First-principles data

an isolated pair of neutral H and Cu atoms, lowest electronic state found, relative to the separate atoms
functional: scalar-relativistic CCSD(T)
remark: not checked against measurements
interaction energy (0.05 Å apart): 5742.2 eV
interaction energy (0.07 Å apart): 3616.2 eV
interaction energy (0.1 Å apart): 2130.0 eV
interaction energy (0.125 Å apart): 1496.1 eV
interaction energy (0.15 Å apart): 1101.7 eV
interaction energy (0.2 Å apart): 644.6 eV

formation of CuH(SiHCl₂)Cl from CuCl and SiH₂Cl₂ by gas-phase oxidative addition
functional: transition-state theory with Eckart tunneling on r²SCAN-D4//ωB97X-D3(BJ)
remark: the same calculation in ωB97M-V missed its lab check on rates; part of the path wasn't followed, so the barrier may be higher; needs a change of spin, so may be far slower; may be far slower at low pressure; a path in another spin may be far faster
log10 of the rate constant in cm³ molecule⁻¹ s⁻¹ (100 °C, triplet path, high-pressure limit): -38.6
log10 of the rate constant in cm³ molecule⁻¹ s⁻¹ (200 °C, triplet path, high-pressure limit): -33.3
log10 of the rate constant in cm³ molecule⁻¹ s⁻¹ (300 °C, triplet path, high-pressure limit): -29.7
log10 of the rate constant in cm³ molecule⁻¹ s⁻¹ (400 °C, triplet path, high-pressure limit): -27.3

diamond (carbon), substitutional S, 1 × 10²⁰ cm⁻³ defects in the +1 charge state, 1 unpaired electron each, excluding scattering by free carriers
functional: PBEsol (partly with r²SCAN force constants) + T-matrix and Boltzmann transport
remark: the same calculation in r2SCAN missed its lab check on dopants that give free carriers; leaves out scattering by the defect's spin or reorientation; from a small supercell, whose images affect the defect strongly; the force constants are rough
mean phonon-defect scattering rate (4 THz): 1.4 ns⁻¹
mean phonon-defect scattering rate (6 THz): 9.7 ns⁻¹
mean phonon-defect scattering rate (8 THz): 62 ns⁻¹
mean phonon-defect scattering rate (12 THz): 290 ns⁻¹
mean phonon-defect scattering rate (16 THz): 220 ns⁻¹
mean phonon-defect scattering rate (24 THz): 120 ns⁻¹

gaseous Ti(NEtMe)4⁻, doublet, anion of: tetrakis(ethylmethylamido)titanium
functional: ωB97X-D3(BJ)
zero-point energy: 11.926 eV

substitutional tin (Sn_Zn) with additional hydrogen near the a-Al₂O₃/a-InGaZn₄O₇ heterointerface, distance from interface 1 into the amorphous InGaZn₄O₇: 6.8 Å
functional: TASK
remark: one site in one model; shallow levels aren't counted
stable charge with the Fermi level at the VBM of amorphous InGaZn4O7: 3 e
stable charge with the Fermi level at the CBM of amorphous InGaZn4O7: 1 e

reaction CH3OH* → CH3* + OH* on Ru(0001) precovered with 1.9 (EtCp) per nm², surface cell area 1.59 nm²
functional: RPBE//rev-vdW-DF2
remark: a structure isn't fully relaxed; it binds differently on the clean surface; the clean surface's cell may differ in width
energy of the transition state less that on the clean surface, both relative to the gas: 0.15 eV

quartz (silica) in P3₂21, Cr-on-Si substitution, charge -2, spin 2, about C2 symmetry, nucleus: O with 2 Si at 1.60 to 1.61 Å, 3.57 Å from the atom with the most spin, mean of 4 alike
functional: DD-PBE0 on HSE06 geometries
isotropic ¹⁷O hyperfine coupling a: -0.32 MHz
axial ¹⁷O hyperfine coupling b (A∥ = a + 2b): -0.27 MHz
quadrupole coupling eQVzz/h of ¹⁷O: -5.71 MHz
net spin on the atom (in its Voronoi cell): 0.004 electrons

amorphous Al2O3 with 7.2 OH per nm², reaction [C2H3O2]* + MoOCl4 → Cl* + [C2H3O2]MoOCl3* at a full inhibitor layer of acetic acid (bound by AcOH + OH* → C2H3O2* + H2O; 5.4 per nm²), less one molecule per cell,, 1.11 nm² cell
functional: HSE06-D3(BJ)//r²SCAN+rVV10
remark: not checked against measurements; one patch of a glass that a learned potential made; the reference layer relaxed to a lower form; the slab has a lower form
transition-state energy (relative to the separated reactants): 1.18 eV
activation barrier (from the adsorbed state): 2.21 eV
reaction energy (from the separated reactants to the adsorbed products): 0.01 eV

hydrogen interstitial (H_i) in amorphous In-Ga oxide with In:Ga = 2:1, average of 13 sites, each coordinated by 2 In
functional: hybrid DFT (HSE06)
remark: a learned potential made the glass; probably too shallow; leaves out levels buried in the valence band
filled Kohn-Sham level of H relative to the conduction band minimum (charge -1): -1.97 eV

amorphous mixed oxide of indium, gallium and zinc in the atomic proportions 1:3:6, O atom (bonded to 1 In, 1 Ga and 1 Zn; 2.43 Å from the defect) at interstitial H (charge -1; as H on metal; nearest metals Zn at 1.6 Å, Zn at 1.7 Å, Ga at 2.3 Å, Zn at 2.9 Å and Zn at 3.0 Å)
functional: DFT (r2SCAN)
remark: such values missed their lab check; a learned potential made the glass; usually not the lowest form at this charge
quadrupole coupling C_Q of ¹⁷O: 5.50 MHz
field-gradient asymmetry η: 0.25

electron-impact ion-pair formation of Y⁺ and O⁻ from gas-phase YO
functional: ωB97M-V//ωB97X-D3(BJ)
remark: not checked against measurements; a ground state's spin is unsure; spin-contaminated
thermochemical threshold energy at 0 K: 11.62 eV

InGaZnO4 in P2/m, Mg on Zn's site next to interstitial F, Ga and Zn ordered in rows, charge 0, spin 1/2, about C1 symmetry, nucleus: Ga with 4 O at 1.81 to 1.86 Å, 1.81 Å from the atom with the most spin
functional: hybrid DFT (HSE06)
remark: a lower, rearranged state exists; the isotropic part lacks core polarization
principal ⁶⁹Ga hyperfine value (smallest in size): -80.1 MHz
principal ⁶⁹Ga hyperfine value (middle in size): -81.2 MHz
principal ⁶⁹Ga hyperfine value (largest in size): -81.9 MHz

monoclinic hafnium oxide in P2₁/c, O self-interstitial, spin state with total moment 1 μB for defect charge -1 and 0 μB for defect charge -2
functional: hybrid DFT (HSE06)
remark: one charge is never the lowest (negative U); the host also self-traps holes; from an extrapolated curve; such barriers missed their lab check, and real ones can be far lower
classical capture barrier from the configuration-coordinate curves (hole capture at charge -2): 0.07 eV

isolated Mo adatom on W(110) whose top layer contains Sn at a fraction of 1/4
functional: r²SCAN+rVV10
remark: the added element's arrangement is assumed
distance to the nearest W atom (at the easiest hop's saddle): 2.28 Å
height above the clean surface's outermost atom (at the easiest hop's saddle): 1.50 Å
Bader charge (at the easiest hop's saddle): 0.14 e
magnitude of its Hirshfeld spin moment (at the easiest hop's saddle): 2.07 μB

YPt2 in Fd-3m, r2SCAN structure
functional: r²SCAN + Boltzmann transport with a constant mean free path
remark: this method missed its lab check; the bands' parts of the mean Hall coefficient nearly cancel, so unequal scattering could change even its sign
ordinary weak-field Hall coefficient at 295 K (negative if electron-like): 2.57 ×10⁻¹⁰ m³/C

one F atom replacing one O atom in amorphous In-Ga oxide (In:Ga atomic ratio 1:2), at the oxygen position bound to gallium at 1.93, 1.95 and 1.97 Å and to indium at 2.15 Å before defect formation
functional: hybrid DFT (HSE06)
remark: a learned potential made the glass; not checked against measurements; one site in one model; may include the glass's own relaxation; the ion has left its site, so it's more like an interstitial near a neutral vacancy
transition level below conduction band (+1/-1): -0.58 eV

gas-phase ion-pair dissociation e⁻ + C₂H₅Br → C₂H₅⁺ + Br⁻ + e⁻, parent molecule: bromoethane
functional: ωB97M-V//ωB97X-D3(BJ)
remark: not checked against measurements
thermochemical threshold energy at 0 K: 7.67 eV

amorphous mixed oxide of indium, gallium and zinc in the atomic proportions 3:1:2, In atom (neighbours O at 2.13, 2.16, 2.22, 2.26 and 2.36 Å; nearest metal Zn at 3.09 Å; 2.0 Å from the defect) with the most spin in its sphere at an O vacancy (charge +1; the missing O was bonded to 1 In and 2 Zn; nearest metals In at 2.0 Å, Zn at 2.1 Å, Zn at 2.2 Å, In at 3.3 Å and Ga at 3.5 Å)
functional: HSE06 on r²SCAN geometries
remark: a learned potential made the glass; this form is never the stable one in HSE06
net s spin on the atom (in its PAW sphere): 0.104 electrons
net p spin on the atom (in its PAW sphere): 0.063 electrons
net d spin on the atom (in its PAW sphere): 0.008 electrons

Cl-terminated Si₀.₅Ge₀.₅(100)-(2×1) with one Cl per dimer atom, etch step (*Ge)(*Si)(*SiCl)GeCl + HCl(g) → (*Si)(*SiCl)GeCl2 + *GeH (HCl breaking the Ge-Ge back bond), at the Ge that starts bonded to Cl at 2.16, Si at 2.40, Si at 2.47 and Ge at 2.44 Å, whose 2.44 Å bond breaks, 1.22 nm² cell
functional: transition-state theory on RPBE//r²SCAN+rVV10
remark: r2SCAN+rVV10 missed its lab check on barriers; a lower path may exist; one random arrangement of the alloy
log10 of the rate of crossing the barrier in s⁻¹ (from the gas at 1 Torr, per free site, 25 °C): -37.2
log10 of the rate of crossing the barrier in s⁻¹ (from the gas at 1 Torr, per free site, 250 °C): -20.1
log10 of the rate of crossing the barrier in s⁻¹ (from the gas at 1 Torr, per free site, 600 °C): -10.8

gas-phase reaction Ti(C5Me5)(OiPr)3 → Ti(C5Me5)(OiPr)2 + OiPr
functional: ωB97M-V//PBE0-D3(BJ)
remark: not checked against measurements
bond dissociation enthalpy at 298 K: 360.3 kJ/mol
Gibbs energy of reaction at 298 K and 1 bar: 298 kJ/mol
Gibbs energy of reaction at 500 K and 1 bar: 253 kJ/mol
Gibbs energy of reaction at 700 K and 1 bar: 208 kJ/mol

cubic ruthenium aluminide in Pm3̄m, Zn-on-Ru substitution, chemical potentials bounded by the elemental phases or spontaneous vacancy formation, competing compounds not considered
functional: RPBE on r²SCAN geometries
remark: not checked against measurements
solution energy (Ru-rich, Zn from bulk Zn): 0.45 eV
solution energy (Al-rich, Zn from bulk Zn): -0.82 eV

elementary step MoF₆(ads) + Si(ads) → MoF₅(ads) + SiF(ads) on the Si-terminated (110) surface of Mo₃Si
functional: RPBE//rev-vdW-DF2
remark: this method puts whole depositions too far uphill
reaction energy (each species adsorbed separately): -0.75 eV

glassy Ga₂O₃, O atom (bonded to 3 Ga at 1.89 to 1.94 Å), defect-free, melt-quenched sample 2
functional: HSE06 on r²SCAN geometries
remark: such values missed their lab check; a learned potential made the glass
quadrupole coupling C_Q of ¹⁷O: 5.94 MHz

HO₂⁻-mediated Si–H bond oxidation of the Si model cluster Si(SiH₃)₂F–H in water, 3 additional explicit water molecules, 1 M etchant, stepwise oxidation
functional: PBE0-D3(BJ)/SMD//B3LYP-D4
remark: this method missed its lab check
Gibbs energy of the reactant complex relative to the separated reactants (25 °C): 12.1 kJ/mol
Gibbs energy of the intermediate relative to the separated reactants (adduct, 25 °C): -21.7 kJ/mol
Gibbs energy of the second transition state relative to the separated reactants (H-O forms, Si-H breaks, O-O breaks and H transfer, 25 °C): 21.6 kJ/mol
Gibbs energy of the product complex relative to the separated reactants (25 °C): -445.7 kJ/mol

nonpolar orthorhombic Pbcn polymorph of HfO₂ at an Ba cation fraction of 3.12% and a compensating O-vacancy site fraction of 1.56%, 0 GPa, Hf₃₁BaO₆₃ quasirandom supercell, single configuration
functional: DFT (PBEsol)
remark: not checked against measurements
shortest edge of the pseudocubic cell: 4.927 Å
middle edge of the pseudocubic cell: 5.215 Å
longest edge of the pseudocubic cell: 5.700 Å

F-Si(100) surface (2×1, 1 F on each dimer atom), etch step (*Si)2(*SiF)CF + HF(g) → (*Si)(*SiF)CHF + *SiF (HF breaking the C-Si back bond; C in place of the reacting Si atom), 1.18 nm² surface cell
functional: r²SCAN+rVV10
remark: its k-points omit Γ, so the gap may be too wide
calculated gap of the thin slab with its surface states (before the step): 1.37 eV
calculated gap of the thin slab with its surface states (at the transition state): 1.41 eV
calculated gap of the thin slab with its surface states (with the products adsorbed): 1.57 eV

Heusler Cu₂ZrAl in Fm3̄m
functional: RPBE + Boltzmann transport with electron-phonon scattering
remark: the same calculation in r2SCAN missed its lab check
phonon-limited resistivity at 295 K: 17.7 μΩ cm
electron mean free path at 295 K, as ρλ over the phonon-limited resistivity: 7.15 nm

cubic indium phosphide in F4̄3m, shear displacement of 1/2[11̄0] across the (111) slip plane, shuffle set, normal strain of −3% (negative = compressive), energies as enthalpies at that constant normal stress
functional: DFT (r2SCAN)
slip vector length: 4.177 Å

gaseous PH2(NCO), name: (isocyanato)phosphine
functional: binary-encounter-Bethe (BEB) theory on Hartree-Fock orbitals with an ωB97M-V threshold
remark: not checked against measurements
peak total electron-impact ionization cross section: 7.91 Å²
electron energy at the peak of the ionization cross section: 80 eV

the reaction CCHCH2CCCHCHC* → CCH2CHC* + CCHCHC* on Ir(111)
functional: harmonic transition-state theory on RPBE//rev-vdW-DF2
log10 of the forward rate constant in s⁻¹ (200 °C): -2.7
log10 of the forward rate constant in s⁻¹ (300 °C): 0.2
log10 of the forward rate constant in s⁻¹ (400 °C): 2.1
log10 of the backward rate constant in s⁻¹ (300 °C, per site at unit coverages): 0.5

zinc-blende gallium phosphide, F in an interstitial position, -1 charge state, 1 × 10²⁰ defects per cm³, excluding phonon scattering by free carriers
functional: HSE06 (partly with r²SCAN force constants) + T-matrix and Boltzmann transport
remark: the same calculation in r2SCAN missed its lab check on dopants that give free carriers; the defect's scattering is probably a little low
reduction of the lattice thermal conductivity at 300 K: 56 %
added thermal resistivity at 300 K: 11 m K/kW

the reaction NH2* → NH* + H* on Co(0001)
functional: RPBE//rev-vdW-DF2
remark: not checked against measurements
reaction energy (each species adsorbed separately): -0.29 eV